With LAK, we obtain for bismuth sodium titanate (NaBiTi2O6) in C2/m (remark: doubtful: it includes the strain energy of another functional's geometry) a total energy with respect to the C2/c structure of 16.13 meV/atom.
With DFT (LDA), we obtain for silver antimony sulfide (AgSbS2) in R-3m a total energy with respect to the C2/c structure of 8.76 meV/atom.
With SevenNet-0 (machine-learned potential), we obtain for antimony(V) oxide (Sb2O5) in Cmmm a total energy with respect to the C2/c structure of 87.56 meV/atom.